Computed values

- adsorbate-free GaAs(110), etch step *GaCl2 + HCl(g) → *GaCl2-Cl + H (on 1 As), where Cl is shared with Ga (HCl splitting its H-Cl bond; once the site has reacted with 2 HCl), simulation box with 1.35 nm² in-plane area: transition-state theory on r2SCAN+rVV10 (remark: not checked against measurements; the molecule first splits at other atoms) base-10 logarithm of the reaction rate in s⁻¹ per unoccupied site, starting from the gaseous reactant at 1 Torr and 250 °C 3.9, base-10 logarithm of the reaction rate in s⁻¹ per unoccupied site, starting from the gaseous reactant at 1 Torr and 600 °C 3.5, log₁₀ k (s⁻¹) for the step from an intermediate at 25 °C -5.0, log₁₀ k (s⁻¹) for the step from an intermediate at 250 °C 2.7, log₁₀ k (s⁻¹) for the step from an intermediate at 600 °C 6.8